Computed values

HSE06 hybrid DFT run on near-interface oxygen vacancy at Al2O3/4H-SiC(0001), amorphous Al2O3 on 4H-SiC(000-1) (C face), interface no. 2, 4.3 Å from the interface into the Al2O3, site with 3 Al nearest neighbours (remark: one site in one model; not converged with the cell's size; a lower structure may be missing; this method missed its lab check) finished: U_eff = E(q+1) + E(q−1) − 2E(q) at q = +1 = -0.12 eV